First-principles data

- Y2O2(CO3) (yttrium dioxycarbonate) in Cmcm, No. 63: r2SCAN shifted to the HSE06 gap refractive index at 589 nm (along a) 1.79, refractive index at 589 nm (along b) 1.89, refractive index at 589 nm (along c) 1.88
- LuGeO3Cl in C2/m, No. 12: r2SCAN shifted to the HSE06 gap refractive index at 589 nm (at 4° from a) 1.91, refractive index at 589 nm (nearly perpendicular to the ab plane) 1.92, refractive index at 589 nm (along b) 1.94
- Ag2ZnSiO4 in I-4, No. 82: r2SCAN shifted to the HSE06 gap refractive index at 589 nm (across c) 2.00, refractive index at 589 nm (along c) 1.97
- RbSCl3 in P-1, No. 2: r2SCAN+rVV10 shifted to the HSE06 gap refractive index at 589 nm (at 39° from b) 1.59, refractive index at 589 nm (at 50° from c) 1.98, refractive index at 589 nm (at 36° from a) 2.11
- SrCaPb2Br8 in P2/m, No. 10: r2SCAN+rVV10 shifted to the HSE06 gap refractive index at 589 nm (at 36° from c) 2.01, refractive index at 589 nm (at 36° from a) 2.03, refractive index at 589 nm (along b) 2.06
- Li2WSiN4 in I-4, No. 82: r2SCAN shifted to the HSE06 gap refractive index at 589 nm (across c) 2.31, refractive index at 589 nm (along c) 2.38
- NdAlO3 in R-3c: r2SCAN shifted to the HSE06 gap refractive index at 589 nm (across c) 2.03, refractive index at 589 nm (along c) 2.00
- K2GeF6 (potassium germanium fluoride) in P-3m1, No. 164: r2SCAN shifted to the HSE06 gap refractive index at 589 nm (across c) 1.43, refractive index at 589 nm (along c) 1.42 [experimental value: refractive index 1.383 (single crystal, at 589 nm, in the basal plane), refractive index 1.381 (single crystal, at 589 nm, along c)]
- C10H12CuN8O in P-1: r2SCAN+rVV10 shifted to the HSE06 gap refractive index at 589 nm (at 5° from a) 1.66, refractive index at 589 nm (nearly perpendicular to the ac plane) 1.70, refractive index at 589 nm (at 4° from c) 2.09
- Sn3O2F2 in Pnma, No. 62: r2SCAN+rVV10 shifted to the HSE06 gap refractive index at 589 nm (along a) 2.16, refractive index at 589 nm (along b) 2.08, refractive index at 589 nm (along c) 2.19
- BaCuCmSe3 in Cmcm: r2SCAN+rVV10 shifted to the HSE06 gap refractive index at 589 nm (along a) 2.90, refractive index at 589 nm (along b) 2.78, refractive index at 589 nm (along c) 2.91
- CsLiCeBr6 in P-31c, No. 163: r2SCAN+rVV10 shifted to the HSE06 gap refractive index at 589 nm (across c) 1.93, refractive index at 589 nm (along c) 1.88
- LiFeF5 in C2/c, No. 15: r2SCAN+U shifted to the HSE06 gap refractive index at 589 nm (along c) 1.58, refractive index at 589 nm (along b) 1.81, refractive index at 589 nm (perpendicular to the bc plane) 1.83
- Ca3Fe2Zr2SiO12 in I41/acd, No. 142: r2SCAN+U shifted to the HSE06 gap refractive index at 589 nm (across c) 1.96, refractive index at 589 nm (along c) 1.95
- Na3WO3N in Pmn21, No. 31: r2SCAN shifted to the HSE06 gap refractive index at 589 nm (along a) 1.72, refractive index at 589 nm (along b) 1.72, refractive index at 589 nm (along c) 1.90
- Ba2CaCuMn2F14 in C2/c, No. 15: r2SCAN+U shifted to the HSE06 gap refractive index at 589 nm (at 19° from c) 1.55, refractive index at 589 nm (along b) 1.57, refractive index at 589 nm (at 23° from a) 1.58